Computed values

Calculations on rhombohedral TeS2 (space group R-3m, No. 166) with r2SCAN+rVV10 yield a calculated E_gap of 0.5 eV.

With r2SCAN, we obtain for the rhombohedral La2CuFeO6 (11-20) surface (space group R-3, No. 148) an ionization energy of 5.3 eV.